Calculated properties

HfO2 [Pca21], Al on Hf's site next to Y on Hf's site, charge -1, spin 1/2, about C1 symmetry, nucleus: Hf with 7 O at 2.06 to 2.30 Å, 3.58 Å from the atom with the most spin by HSE06 hybrid DFT (remark: this charge is never the stable one; the electron may be partly the host's own) → Voronoi spin population of the atom -0.001 electrons, d contribution to the site's PAW-sphere spin magnetisation -0.002 electrons